When tetragonal trinickel silicide (I4/mmm) is calculated with DFT-r2SCAN, the mean Bader basin volume (Ni) is 10.3 Å³ and the mean Bader basin volume (Si) is 10.8 Å³.

When rhombohedral CaPdO₃ (R-3) is calculated with DFT-r2SCAN, the calculated least direct gap is 1.69 eV.

We ran DFT-HSE06 on orthorhombic C₅H₇NO₃ (Fdd2) and found that its calculated least direct gap is 5.11 eV and its calculated band gap with spin-orbit coupling is 5.08 eV.

We ran DFT-r2SCAN on trigonal LaBiO₂S (P3m1) and found that its elastic constant (C11) is 155 GPa, its elastic constant (C12) is 76.5 GPa, its elastic constant (C13) is 77.0 GPa, its elastic constant (C33) is 162 GPa, its elastic constant (C44) is 50.0 GPa and its elastic constant (C14) is -4.7 GPa.

We ran DFT-HSE06 on triclinic SrCa₇Mn₆Cr₂O₂₃ (P1) and found that its sizes of the largest moments within atomic spheres (Mn) is 3.22 μB and its sizes of the largest moments within atomic spheres (Cr) is 2.36 μB.

We ran DFT-r2SCAN on orthorhombic Ho₄Ni₁₃C₄ (Cmmm) and found that its width of hyperbolic range is 0.00 eV and its mean interband ε2 from 800 to 2500 nm is 38.

We ran DFT-r2SCAN on orthorhombic BaSrAgGe₃ (Fmmm) and found that its field gradient Vzz (Ba) is 3.53 ×10²¹ V/m², its field gradient's asymmetry (Ba) is 0.14, its quadrupole coupling size (Ba) is 20.1 MHz, its highest NQR line (Ba) is 10.1 MHz, its field gradient Vzz (Sr) is 0.25 ×10²¹ V/m² and its field gradient's asymmetry (Sr) is 0.46.

When orthorhombic UVC₂ (Pnma) is calculated with DFT-r2SCAN, the states at the Fermi level is 0.79 per eV per atom.

We ran r2SCAN+rVV10 on tetragonal RbTlBr₂ (P4/mmm) and found that its volume is 32 Å³ per atom.

When MgMnRh2 (P4/mmm) is calculated with DFT-r2SCAN, the elastic constant (C11) is 215 GPa, the elastic constant (C12) is 120 GPa, the elastic constant (C13) is 112 GPa, the elastic constant (C33) is 212 GPa, the elastic constant (C44) is 99.2 GPa and the elastic constant (C66) is 100 GPa.

When tetragonal ScPd₉In₂ (P4/mmm) is calculated with DFT-r2SCAN, the shear modulus is 47.6 GPa, the Young's modulus is 130 GPa, the Poisson ratio is 0.36, the density is 10.7 g/cm³, the hydrostatic bulk modulus is 160 GPa and the universal anisotropy index is 1.9.

We ran DFT-r2SCAN on monoclinic Zn₃(PO₄)₂·H₂O (P2₁/c) and found that its electrons per atom (filled shells, Zn 3d) is 9.9, its band centre from the valence band top (filled shells, Zn 3d) is -4.14 eV, its electrons per atom (filled shells, H 1s) is 0.4, its band centre from the valence band top (filled shells, H 1s) is -6.92 eV, its electrons per atom (filled shells, P 3p) is 1.0 and its band centre from the valence band top (filled shells, P 3p) is -5.35 eV.